Computed values

LC-ωPBE run on L21 AlFe2Ta, at p = 16 GPa finished: computed minimum direct band gap = 6.415 eV
optB88-vdW run on La2Se4Sn in C2/m, No. 12 finished: computed minimum direct band gap = 1.390 eV